Computed values

| Crystal | Symmetry | Case | Functional | Remark | Result |
|---|---|---|---|---|---|
| α-alumina | - | complex formed by a zinc-on-aluminum substitution and a hydrogen interstitial (Zn(Al)–H(i)), charge -1, spin 1/2, about C3 symmetry, nucleus: O with 4 Al at 1.88 to 1.99 Å and 1 H at 2.04 Å, 2.04 Å from the atom with the most spin, mean of 3 alike | r²SCAN on HSE06 geometries | this charge is never the stable one | quadrupole coupling eQVzz/h of ¹⁷O 2.18 MHz; net spin on the atom (in its Voronoi cell) 0.051 electrons |
| the gas-phase oxidative addition IrCl(CO)2 + NH3 → IrH(NH2)Cl(CO)2 | - | - | ωB97M-V//ωB97X-D3(BJ) | this method missed its lab check on transition metals' reaction enthalpies | Gibbs energy of reaction at 100 °C and 1 bar 6.0 kJ/mol; Gibbs energy of reaction at 200 °C and 1 bar 21.0 kJ/mol |
| a-SiO2 on a-InGaZnO4 | - | O atom (bonded to 2 O at 1.40 to 1.41 Å with an angle of 107°; bonded to the added O; 6.2 Å into the amorphous InGaZnO4 from the other interface) at interstitial O (charge +2; 6.2 Å into the amorphous InGaZnO4 from the interface) in a stack | PBEsol ΔSCF on HSE06 geometries | atoms' shifts narrowly missed their lab check; one small model of the interface; includes a wider rearrangement of the stack; an unsure alignment; atoms move off their sites | core-level O 1s binding-energy shift (relative to the same atom without the defect) 5.17 eV; initial-state part of the O 1s shift (relative to the same atom without the defect) 4.64 eV; final-state (screening) part of the O 1s shift (relative to the same atom without the defect) 0.53 eV |
| monoclinic hafnium oxide | - | complex formed by a barium-on-hafnium substitution and an oxygen vacancy (BaHf–VO), charge +1, spin 1/2, on the O site with 3 Hf at a mean 2.08 Å, about C1 symmetry, nucleus: Hf with 7 O at 2.01 to 2.27 Å, 4.07 Å from the atom with the most spin | r²SCAN on HSE06 geometries | this charge is never the stable one; the isotropic part lacks core polarization | isotropic ¹⁷⁷Hf hyperfine coupling a 3.24 MHz; axial ¹⁷⁷Hf hyperfine coupling b (A∥ = a + 2b) 1.15 MHz |
| tetragonal MoSi2 (molybdenum disilicide) | #139 | beryllium diffusion by exchange with a vacancy, substituting for Si, as a complex with a vacant Si site | r2SCAN meta-GGA | - | Bader charge of Be (at the transition state) 1.52 e; magnetic moment of Be (at the transition state) 0 μB; relaxation volume (at the transition state) -2.8 Å³; shortest Be-Mo distance (at the transition state) 2.38 Å; shortest Be-Si distance (at the transition state) 2.46 Å |
| RhF6(ads) → RhF5(ads) + F(ads) on Rh(111) at an O precoverage of 9.9 nm⁻² | - | slab area 1.01 × 10⁻¹⁴ cm² per cell | harmonic transition-state theory on optB88-vdW//rev-vdW-DF2 | the same calculation in rev-vdW-DF2 missed its lab check on clean surfaces' barriers; the layer rearranges into a higher form than its reference, and a lower one may exist; the barrier may be too high, as the path starts above the reactants' lowest state; the search may have missed a lower arrangement of the layer; no saddle was found on the path; may be too fast, as any rise to the separated fragments isn't counted | log10 of the forward rate constant in s⁻¹ (200 °C) -1.1; log10 of the forward rate constant in s⁻¹ (300 °C) 1.5; log10 of the forward rate constant in s⁻¹ (400 °C) 3.4 |
| hexagonal AlN (aluminum nitride) | #186 | cleavage fracture on (10-11) planes, wurtzite, fracture between planes separated by 0.39 Å, exposing Al on both cleaved faces | r2SCAN meta-GGA | on a k-mesh that may miss the band edges | calculated band gap (at a rigid opening of 0.15 Å) 4.81 eV; calculated band gap (at a rigid opening of 0.3 Å) 4.57 eV; calculated band gap (at a rigid opening of 0.45 Å) 4.19 eV; calculated band gap (at a rigid opening of 0.6 Å) 3.70 eV; calculated band gap (at a rigid opening of 0.8 Å) 2.96 eV; calculated band gap (at a rigid opening of 1.05 Å) 2.05 eV |
| zero-bias MIM junction of FE Hf0.5Zr0.5O2(001) (Pca2_1) with Mo(110) on both sides | - | 8 cation planes thick, ordered alloy, bcc Mo strained to fit the film, abrupt single-domain model, polarization counted from cubic fluorite, with 1/2 N added for each outermost cation at its top interface, at the bottom electrode | LDA on r²SCAN+rVV10 geometries | the same calculation in r2SCAN+rVV10 missed its lab check; includes any change in the interface's bonding | change in the electron barrier on polarization switching (pointing away from the electrode minus toward it) -0.03 eV |
| decomposition of SiH3Cl* to SiH3* + Cl* over silicon-terminated TaSi2(10-12) with preadsorbed bromine (7.9 atoms/nm²) | - | slab area 1.53 × 10⁻¹⁴ cm² per cell | harmonic transition-state theory on optB88-vdW//rev-vdW-DF2 | the same calculation in rev-vdW-DF2 missed its lab check on clean surfaces' barriers; the layer has a lower arrangement that the search missed; the surface itself rearranges; the layer rearranges into a higher form than its reference, and a lower one may exist; may include a further rebuilding of the surface | log10 of the reaction probability per collision from the gas (300 °C, if the layer doesn't block it) -20.3 |
| fcc Ir Σ9 (221)/[1-10] symmetric tilt GB with Th substituted for Ir | - | 1 Th/(0.45 nm² GB), tension ⊥ GB, T = 0 K, fixed lateral cell, 76-site bicrystal, min. width 5.4 Å, GB–GB distance 13 Å, ε vs. clean bicrystal length, tension > 0 | RPBE | a rearranged structure's, as it has already given way in part | normal stress (at 9% strain) 14.4 GPa; normal stress (at 12% strain) 15.3 GPa; normal stress (at 15% strain) 18.5 GPa; normal stress (at 15.75% strain) 18.0 GPa; normal stress (at 16.5% strain) 16.4 GPa |
| monolayer of NbOI2-type NbOFCl (Cl and F on alternate bridges, with the metals paired across Cl) | - | PE phase, fixed FE cell | r²SCAN+rVV10 | not checked against measurements | energy relative to the polar form 23.96 meV per 8-atom cell |
| substitutional In on the Ru site in amorphous Ru80P20 | - | averaged over sites | r2SCAN meta-GGA | not checked against measurements; a learned potential made the glass; some hops end in hardly any well; only 2 sites gave a value; sites were chosen for an easy hop of the host's atom | barrier to hop into a neighbouring Ru vacancy 0.57 eV |
| Ge(111) with 1 ML on-top Cl (one per top Ge) and 0.8 O/nm² adsorbed | - | reaction H2O(g) → O(surface) + H2(g), periodic surface cell, 1.25 nm² in area | r²SCAN+rVV10 | this method missed its lab check on metals; a rebuilt layer, which a real surface needn't reach | mean reaction energy (from zero up to this coverage) 0.91 eV |
| Pt(111)/w-Al0.67Sc0.33N(0001)/Pt(111) capacitor in short circuit | - | 8 cation planes thick, ordered alloy with zigzag chains of the rarer cation, fcc Pt strained to fit the film, abrupt single-domain model, polarized from bottom to top, with one added N atom in the layer of cation plane 5 from the bottom, one per 55 Å², neutral cell | PBEsol on r²SCAN+rVV10 geometries | not checked against measurements | formation energy of the added N (relative to N2 at 0 K, uncorrected) 2.94 eV |
| Au segregated to the Σ3(110) twist grain boundary of bcc Mo | - | 0.84 nm² per solute atom | r2SCAN meta-GGA | not checked against measurements | free-surface segregation energy from a substitutional site in bulk Mo (negative if bound) (solute left where the cleavage finds it) -1.72 eV |
| single interstitial Be atom in a-W36Si14N50 | - | largest-void insertion with ionic relaxation, mean of the per-site values | r2SCAN meta-GGA | not checked against measurements; a learned potential made the glass | solution energy (against bulk Be) -0.89 eV |
| bulk crystalline CuCl | F-43m | etch reaction CuCl(s) + 2 pyridine(g) → CuCl(py)2(g) (py = pyridine) | RPBE//r²SCAN+rVV10 | only r2SCAN+rVV10 has a lab check's verdict | overall reaction energy per atom removed -0.42 eV |
| amorphous Ga-Zn oxide (Ga:Zn = 1:2) | - | O atom (bonded to 1 Ga and 3 Zn; 2.87 Å from the defect) at interstitial H (charge +1; as a hydroxyl; nearest metals Zn at 2.5 Å, Zn at 2.5 Å, Zn at 2.5 Å, Zn at 2.8 Å and Zn at 2.8 Å) | HSE06 on r²SCAN geometries | such values missed their lab check; a learned potential made the glass | quadrupole coupling C_Q of ¹⁷O 2.59 MHz |
| α-cristobalite SiO2(101) with 4.9 single silanols per nm² | - | C atom (in C10H26MoN3O; bonded to N and 3 C; one of 2 alike) of the adsorbed product of the step O-Mo(NtBu)2(NMe2)* + H2O → O-Mo(NtBu)(NHtBu)(NMe2)(OH)* (earlier: Mo(NtBu)2(NMe2)2 binds at O-H and loses NMe2 as HNMe2), coverage 0.61 per nm² | PBEsol ΔSCF on r²SCAN+rVV10 geometries | not checked against measurements; the product may have lower forms | core-level C 1s binding-energy shift (relative to C bonded to N and 3 C in gaseous Mo(NtBu)2(NMe2)2) 0.65 eV |
| diamond cubic Si | Fd-3m | Ge on Si's site next to Te on Si's site, net spin 0 μB at charge +2 and 1 μB at charge +1 | HISS | such values missed their lab check | emission width at 0 K (electron capture at charge +2) 0.07 eV; emission width at 0 K (hole capture at charge +1) 0.07 eV |
| the first transition state in the aqueous cleavage of the Si-O bond of SiF3-OGa(OH)2(H2O) (a cluster model of a silicate of Ga) by HF with H3O⁺ | - | 3 further explicit waters, etchant at 1 mol/L, its parts already together, associative path; at this point: Si-F forms | ωB97M-V/SMD//B3LYP-D4 | - | Si-O Wiberg bond order (bond to the leaving group) 0.88; intrinsic atomic orbital charge on the central Si 2.05 e; intrinsic atomic orbital charge on the leaving O -1.01 e; Si-F Wiberg bond order (forming bond) 0.19 |
| Co/Nb(110), single adatom at a close-packed step | - | - | transition-state theory on r²SCAN+rVV10 with PBEsol's prefactor | this method missed its lab check on barriers; functionals disagree on its spin; the slab's magnetism may be an artefact | rate per path of descending the step by a hop (25 °C) 1.1e-05 s⁻¹; rate per path of descending the step by a hop (100 °C) 0.033 s⁻¹; rate per path of descending the step by a hop (250 °C) 300 s⁻¹; rate per path of descending the step by a hop (400 °C) 48000 s⁻¹ |
| bare Ru(10-10) surface | - | ordered monolayer of the phosphonic acid C8H19O3P (R-PO(OH)2 → RPO3H* + ½ H2, R = octyl), packing density 4.36 molecules/nm², 1 per supercell | BEEF-vdW on rev-vdW-DF2 geometries | not checked against measurements | reaction energy per molecule (from the uncoated surface and the gas, negative if favourable) -2.49 eV; work function of the uncoated surface 4.96 eV |
| amorphous oxide with a metal composition of In:Ga:Zn = 1:2:1 | - | In atom (bonded to 4 O; 3.83 Å from the defect) at an O vacancy holding one H (charge +1; as H on metal; the missing O was bonded to 1 In and 2 Ga; nearest metals Ga at 1.6 Å, Ga at 2.8 Å, In at 2.8 Å, In at 2.9 Å and Zn at 3.2 Å) | r2SCAN meta-GGA | not checked against measurements; a learned potential made the glass; without the cell's charged background, about 0.2 eV higher per unit of positive charge; with the core hole its sign may differ | initial-state In 1s binding-energy shift (relative to its element's mean in the defect-free film) -0.19 eV; initial-state In 1s binding-energy shift (relative to the same atom without the defect) 0.11 eV |